Calculations on Mo5Ge3 (space group I4/mcm) (-0.75% uniaxial strain along [110]) with HSE yield a computed band gap E$_g$ of 0.00 eV. In experiments on unstrained Mo5Ge3 (I4/mcm), the band gap is 0 eV (metallic, no gap). Calculations on Ni3PtCu4 (space group P2/m) with EAM (force field) yield a bulk modulus K of 157 GPa. With GGA-PBEsol, we obtain for Sc3InGa2N6 (space group Amm2) a hole eff. mass (directional harmonic avg.) of 0.597 m_e. Calculations on MgZn$_6$Se$_5$Te$_2$ (space group R3m, #160) with r²SCAN yield a computed band gap E$_g$ of 0.79 eV. With GGA-PBEsol, we obtain for RuPt$_2$Ni$_2$Ga$_5$ (space group P4mm, #99) (at 2 GPa) a N(E) within ~0.2 eV of E$_F$ of 0.420 states/eV per atom. With r²SCAN, we obtain for Ti2Nb4Mo8AlAg (space group C2/m) (+1.6% uniaxial strain along [100], other dimensions held) a computed band gap E$_g$ of 0.00 eV. Calculations on Y$_5$ZrZn$_6$ (space group Immm, #71) with PET-MAD-S 1.6 (machine-learned potential) yield a V/N of 21.9 Å³/atom. Calculations on Be$_2$SnGeBi$_4$ (space group I-4, #82) with MACE-MPA-0 (machine-learned potential) yield a V/N of 29.6 Å³/atom. With HSE, we obtain for Zn4SeSTe2 (space group Ama2) an energy difference ΔE with respect to the I-4 ordered configuration of 7.280 meV atom⁻¹. With r²SCAN, we obtain for Ga$_2$B$_5$N$_6$P (space group R3m, #160) ((0001) in-plane biaxial strain of -1%) an out-of-plane strain normal to (0001) of 0.322 %. With PET-OMat-S (machine-learned potential), we obtain for LuPt$_2$Al$_2$ (space group P4/nmm, #129) (uniaxial strain ε = +1% along [110]) a strain energy E$_s$ of 0.668 meV atom⁻¹ and a uniaxial stress (+ tensile, − compressive) of 1.172 GPa. Calculations on AgCrTe$_2$ (space group R-3m, #166) with PET-OMat-S (machine-learned potential) yield a bulk modulus K of 44 GPa. Calculations on hafnon (hafnium silicate) (uniaxial strain ε = -1% along [001]) with GGA-PBEsol yield a strain energy E$_s$ of 1.432 meV atom⁻¹ and a uniaxial stress (+ tensile, − compressive) of -4.125 GPa. Calculations on Cd2Hg2SeTe3 (space group Fmm2) with TASK yield a computed band gap E$_g$ of 0.77 eV. With SevenNet-0 (machine-learned potential), we obtain for BaPdAuGa (space group R3m, #160) (at the lattice parameters of BaPdCuGa) a second-order elastic constant C$_{44}$ of 20.44 GPa, a Poisson's ratio (Hill) of 0.367, an isotropic aggregate V$_P$ of 3.464 km s⁻¹, a polycrystalline transverse sound velocity of 1.589 km s⁻¹ and an elastic Debye temperature θ$_D$ of 185.6 K. With r²SCAN, we obtain for BaSiSb$_2$O$_8$ (space group C2/m, #12) a computed E$_g$ (direct) of 2.657 eV.